r2SCAN meta-GGA gives F on O's site next to S on O's site in α-quartz SiO2 (P3221) (charge -1) (remark: such values missed their lab check) an O 1s XPS binding energy shift from the pristine host (initial-state approximation, one atom 3.8 Å away from the defect center) of -0.77 eV, an O 1s XPS binding energy shift from the pristine host (initial-state approximation, one atom 4.0 Å away from the defect center) of -0.79 eV and an O 1s XPS binding energy shift from the pristine host (initial-state approximation, one atom 4.2 Å away from the defect center) of -0.75 eV.
r2SCAN meta-GGA gives an aluminum atom occupying a gallium lattice site neighboring a hydrogen interstitial in monoclinic InGaZnO₄ (P2/m) (net charge +1, row-wise ordering of Ga and Zn atoms) (remark: such values missed their lab check) an O 1s XPS binding energy shift from the pristine host (initial-state approximation, one atom 5.1 Å away from the defect center) of 0.54 eV.
r2SCAN meta-GGA predicts that interstitial Li in monoclinic HfO2 (P21/c) (charge +1) (remark: such values missed their lab check) has an O 1s XPS binding energy shift from the pristine host (initial-state approximation, one atom 2.9 Å away from the defect center) of 0.21 eV, an O 1s XPS binding energy shift from the pristine host (initial-state approximation, one atom 3.2 Å away from the defect center) of 0.20 eV, an O 1s XPS binding energy shift from the pristine host (initial-state approximation, one atom 3.4 Å away from the defect center) of 0.19 eV, an initial-state chemical shift of the O 1s binding energy with respect to the defect-free host, averaged over 2 atoms located 3.9 Å from the center of the defect of 0.34 eV, an O 1s XPS binding energy shift from the pristine host (initial-state approximation, one atom 4.3 Å away from the defect center) of 0.30 eV and an O 1s XPS binding energy shift from the pristine host (initial-state approximation, one atom 4.4 Å away from the defect center) of 0.34 eV.
r2SCAN meta-GGA predicts that a silicon atom occupying a zirconium lattice site neighboring a fluorine interstitial in baddeleyite (ZrO₂) (defect charge of -1) (remark: such values missed their lab check) has an initial-state chemical shift of the O 1s binding energy with respect to the defect-free host, averaged over 3 atoms located 2.0 Å from the center of the defect of 0.64 eV, an O 1s XPS binding energy shift from the pristine host (initial-state approximation, one atom 2.6 Å away from the defect center) of -0.86 eV, an initial-state ΔE_B(O 1s) w.r.t. perfect crystal (avg. of 2 atoms at r = 2.7 Å from defect center, lower-valued of 2 site types at this r) of -0.85 eV, an O 1s BE shift vs. defect-free bulk in the initial-state approximation (single atom 2.7 Å from the defect centre, higher-valued of 2 environments at this distance) of -0.75 eV, an O 1s XPS binding energy shift from the pristine host (initial-state approximation, one atom 3.7 Å away from the defect center) of -0.02 eV and an O 1s XPS binding energy shift from the pristine host (initial-state approximation, one atom 3.8 Å away from the defect center) of -0.32 eV.